{"compound": "Cs3Ti2Cl9", "space_group": "P6_3/mmc, hexagonal", "method": "r2SCAN+rVV10", "calculated least direct gap [eV]": 0.80}
{"compound": "SrCa3Mn2O8", "space_group": "P4mm, tetragonal", "method": "r2SCAN+U", "calculated least direct gap [eV]": 1.34}
{"compound": "FeZrCl6", "space_group": "C2/c, monoclinic", "method": "r2SCAN+U+rVV10", "density [g/cm³]": 2.98, "energy above competing phases [meV/atom]": -4}
{"compound": "LiTlO2", "space_group": "R-3m, rhombohedral", "method": "r2SCAN+rVV10", "volume [Å³/atom]": 11.7}
{"compound": "CsCd3ScS5", "space_group": "R3m, rhombohedral", "method": "PBEsol, Reuss's bound at 300 K", "Reuss bulk modulus at 300 K by PBEsol [GPa]": 52}
{"compound": "TlBaPO4", "space_group": "P-3m1, trigonal", "method": "HSEsol", "volume [Å³/atom]": 16.0}
{"compound": "NiAsSe", "space_group": "P2_13, cubic", "method": "linear response in PBEsol", "electron-phonon coupling λ": 0.26}
{"compound": "Mg7Ni5O9(OH)3F3", "space_group": "P3m1, trigonal", "method": "r2SCAN+U", "volume [Å³/atom]": 9.5}